Computed values

crystal; symmetry; system; method; result
CoRh; P-6m2; +3% biaxial strain in the (0001) plane; DFT-PBEsol; lowest optical phonon at the zone centre (negative if imaginary) 160.3 cm⁻¹
LuGaO3; P63/mmc; -1.2% uniaxial strain along [1-100]; MACE-MPA-0+D3(BJ) (machine-learned potential); lowest optical phonon at the zone centre (negative if imaginary) 74.00 cm⁻¹
Mo5WN6; P-3m1; -; PET-OMAD-S (machine-learned potential); lowest optical phonon at the zone centre (negative if imaginary) 86.79 cm⁻¹
NaNbS2; P63/mmc; -; PET-OMAD-S (machine-learned potential); lowest optical phonon at the zone centre (negative if imaginary) 51.74 cm⁻¹
NiCo2Si6; P-3m1; -1.2% biaxial strain in the (0001) plane; DFT-PBEsol; lowest optical phonon at the zone centre (negative if imaginary) 107.9 cm⁻¹
Al2PAs; P3m1; +2% biaxial strain in the (0001) plane, other dimensions held; DFT (LDA); "lowest optical phonon at the zone centre (negative if imaginary) 50.29 cm⁻¹; mean electronic relative permittivity 9.024; long-wavelength refractive index (mean over directions) 3.004"
CdCl2; -; sheet; DFT-PBE; lowest optical phonon at the zone centre (negative if imaginary) 114.5 cm⁻¹
Si2GeSn; Pmm2; +1% biaxial strain in the (001) plane; PET-MAD-S 1.6 (machine-learned potential); lowest optical phonon at the zone centre (negative if imaginary) 91.62 cm⁻¹